Ba3MgNb2O9 (space group P-3m1), at 5 GPa; DFT-PBEsol (remark: doubtful); hole mass (harmonic mean over directions): 1.202 m_e
CuScW2O8 (space group P2, #3); DFT-PBE (remark: doubtful); hole mass (harmonic mean over directions): 2.523 m_e
SnZnSSe (space group P-6m2); DFT (LDA); hole mass (harmonic mean over directions): 1.032 m_e
In2ClBr (space group R-3m, #166); DFT-PBE (remark: doubtful); hole mass (harmonic mean over directions): 0.252 m_e
MgHf2O5 (space group Cmcm), +2.25% uniaxial strain along [001]; DFT-PBEsol (remark: doubtful); hole mass (harmonic mean over directions): 1.087 m_e
NaTa3O8 (space group Pmmn, #59); SCAN (remark: doubtful); hole mass (harmonic mean over directions): 2.671 m_e
calcium tellurite (space group P21/m, #11); BLYP; hole mass (harmonic mean over directions): 6.440 m_e
hexagonal CdH2O2, +1.5% uniaxial deformation along [11-20]; DFT (LDA) (remark: doubtful); hole mass (harmonic mean over directions): 1.040 m_e
Cs2Y2S3O (space group Pm); MS2 (remark: doubtful); hole mass (harmonic mean over directions): 0.750 m_e
SrAl2ZrO6 (space group P4/mmm, #123); DFT-PBE; hole mass (harmonic mean over directions): 0.785 m_e
SnGe3O8 (space group Immm, #71); DFT (LDA); hole mass (harmonic mean over directions): 1.295 m_e
BeSc2P2S (space group P-6m2, #187); DFT-PBE; hole mass (harmonic mean over directions): 0.397 m_e
barium indium tantalate (space group P4/mmm, #123); DFT-PBEsol (remark: doubtful); hole mass (harmonic mean over directions): 0.611 m_e
rock-salt gallium mononitride, +1.6% uniaxial deformation along [111]; DFT (r2SCAN); hole mass (harmonic mean over directions): 0.644 m_e; energy relative to the unstrained cell: 3.841 meV/atom; uniaxial stress, positive in tension: 8.219 GPa [experimental value: unstrained GaN (P63mc): hole mass 0.6 m_e (300 K)]
YScB2N4 (space group Cm, #8); DFT (r2SCAN) (remark: doubtful); hole mass (harmonic mean over directions): 1.248 m_e
magnesium metagermanate (space group C2/m, #12), (001) biaxial strain, ε = -2%; DFT-PBEsol (remark: doubtful); hole mass (harmonic mean over directions): 2.801 m_e; energy relative to the unstrained cell: 8.346 meV/atom
CsCdI2Br (space group Fmmm); PBE+SOC (remark: doubtful); hole mass (harmonic mean over directions): 1.143 m_e
CdZnSe2 (space group P-4m2), +3% biaxial strain in the (001) plane; DFT-PBEsol (remark: doubtful: the result may have an error that comes from the set-up or the analysis); hole mass (harmonic mean over directions): 0.263 m_e
ScGaN2 (space group P3m1, #156), sheared by +1.8% between the [11-20] and [0001] axes; DFT (LDA); hole mass (harmonic mean over directions): 0.721 m_e
Ga4PAs3 (space group P3m1), at 1.5 GPa; DFT-PBE; hole mass (harmonic mean over directions): 0.111 m_e
CdZnSn2O6 (space group R3, #146), R3-type order, 54% pairs of dissimilar atoms; DFT-PBE; hole mass (harmonic mean over directions): 1.276 m_e
NaBiO3 (space group R3c); DFT (LDA) (remark: doubtful); hole mass (harmonic mean over directions): 6.250 m_e
In2BN3 (space group P3m1, #156); SCAN; hole mass (harmonic mean over directions): 0.253 m_e
Mg2LaTaO6 (space group R-3, #148), (0001)-plane biaxial strain: +2%, cell clamped out of plane; DFT-PBEsol (remark: doubtful); hole mass (harmonic mean over directions): 1.415 m_e